Calculated properties

crystal	space group	case	functional	result
Sn3Ge7	R3m	-	r²SCAN	lowest optical phonon at the zone centre (negative if imaginary) 32.85 cm⁻¹
In2BaO4	#227	under 1.5 GPa pressure	PBEsol	lowest optical phonon at the zone centre (negative if imaginary) 94.17 cm⁻¹; mean electronic relative permittivity 4.412; long-wavelength refractive index (mean over directions) 2.100; birefringence (extraordinary less ordinary index) 0.000
4Hb-TaS2	-	ε_biax = -1% in the (0001) plane	rVV10	lowest optical phonon at the zone centre (negative if imaginary) 18.70 cm⁻¹
Cu2RhMg	#139	-	PBEsol	lowest optical phonon at the zone centre (negative if imaginary) 157.9 cm⁻¹
InSiTe3	P-31m	-	rVV10	lowest optical phonon at the zone centre (negative if imaginary) 26.09 cm⁻¹
Cd3Se2Te	#44	-	LDA	lowest optical phonon at the zone centre (negative if imaginary) 37.40 cm⁻¹
AuCoP	#129	-	HSE06	lowest optical phonon at the zone centre (negative if imaginary) 50.73 cm⁻¹
L10 IrV	#123	-	r²SCAN	lowest optical phonon at the zone centre (negative if imaginary) 172.5 cm⁻¹
MoTlLiF6	#149	-	PBEsol	lowest optical phonon at the zone centre (negative if imaginary) 45.04 cm⁻¹
AuPtAl2Ba	#107	-	MACE-MPA-0 (machine-learned potential)	lowest optical phonon at the zone centre (negative if imaginary) 69.73 cm⁻¹
Pt2NiV	#123	-	PBEsol	lowest optical phonon at the zone centre (negative if imaginary) 92.71 cm⁻¹
Al3InP3As	#156	at the lattice parameters of InAl3P3Sb	r²SCAN	lowest optical phonon at the zone centre (negative if imaginary) 61.64 cm⁻¹
Sc3Si5	P-62m	-	MACE-MPA-0 (machine-learned potential)	lowest optical phonon at the zone centre (negative if imaginary) 126.0 cm⁻¹
BaSr2Bi2	P-3m1	on the lattice of BaSr2Sb2	PBEsol	lowest optical phonon at the zone centre (negative if imaginary) 54.89 cm⁻¹
SbH	Ama2	-	PET-OMat-S+D3(BJ) (machine-learned potential)	lowest optical phonon at the zone centre (negative if imaginary) 85.63 cm⁻¹
In2RhY	#63	-	HISS	lowest optical phonon at the zone centre (negative if imaginary) 85.06 cm⁻¹
Ca3Ga3Si2TaO14	#150	-	r²SCAN	lowest optical phonon at the zone centre (negative if imaginary) 46.45 cm⁻¹; mean electronic relative permittivity 3.275; long-wavelength refractive index (mean over directions) 1.810; birefringence (extraordinary less ordinary index) 0.068
CdLa3O	Pm-3m	-1% uniaxial strain along [110]	PET-MAD-S 1.6 (machine-learned potential)	lowest optical phonon at the zone centre (negative if imaginary) 58.38 cm⁻¹
Al3As2Sb	#156	-	r²SCAN	lowest optical phonon at the zone centre (negative if imaginary) 57.47 cm⁻¹; mean lattice thermal conductivity at 300 K 47.42 W/(m K); lattice thermal conductivity across the c axis at 300 K 53.62 W/(m K); lattice thermal conductivity along the c axis at 300 K 35.03 W/(m K); mean lattice thermal conductivity at 300 K with a single isotope of each element 48.30 W/(m K)
Ir4S3OCl4	P3m1	-	r2SCAN+rVV10	lowest optical phonon at the zone centre (negative if imaginary) 101.7 cm⁻¹
CdCu2GeSeTe3	#8	+1.5% equibiaxial strain in (001), other strain components zero	MACE-MPA-0 (machine-learned potential)	lowest optical phonon at the zone centre (negative if imaginary) 47.53 cm⁻¹
Y2CoRu3P4	C222	+2% biaxial strain in the (001) plane, other dimensions held	r²SCAN	lowest optical phonon at the zone centre (negative if imaginary) 90.70 cm⁻¹
WSi2C3	#44	ε_[001] = -0.75%, uniaxial	PET-OMat-S (machine-learned potential)	lowest optical phonon at the zone centre (negative if imaginary) 146.0 cm⁻¹
IrTeBr	#156	at the lattice parameters of IrTeCl	r2SCAN+D3(BJ)	lowest optical phonon at the zone centre (negative if imaginary) 122.9 cm⁻¹
InCo2PdSb	#156	-	HSE06	lowest optical phonon at the zone centre (negative if imaginary) 87.40 cm⁻¹
CeFeGe3	I4mm	+2% uniaxial strain along [001], other dimensions held	PBEsol	lowest optical phonon at the zone centre (negative if imaginary) 99.67 cm⁻¹
Ti2WS2Se4	#8	-	r2SCAN+D3(BJ)	lowest optical phonon at the zone centre (negative if imaginary) 68.17 cm⁻¹
LiCaTeI	R3m	-	PBEsol	lowest optical phonon at the zone centre (negative if imaginary) 24.45 cm⁻¹; mean electronic relative permittivity 3.795; long-wavelength refractive index (mean over directions) 1.948; birefringence (extraordinary less ordinary index) -0.035
PtAuWV	#47	at the lattice parameters of VWRhPt	HSE12s	lowest optical phonon at the zone centre (negative if imaginary) 80.66 cm⁻¹
Al2GaBP4	#156	-	PBEsol	lowest optical phonon at the zone centre (negative if imaginary) 72.12 cm⁻¹; mean lattice thermal conductivity at 300 K 18.86 W/(m K); lattice thermal conductivity across the c axis at 300 K 20.63 W/(m K); lattice thermal conductivity along the c axis at 300 K 15.31 W/(m K); mean lattice thermal conductivity at 300 K with a single isotope of each element 19.14 W/(m K)
PtS2Cl2	#12	-	vdW-DF3-opt2	lowest optical phonon at the zone centre (negative if imaginary) 97.85 cm⁻¹
Mn2B	I4/mcm	at 8 GPa	HSE12s	lowest optical phonon at the zone centre (negative if imaginary) -423.9 cm⁻¹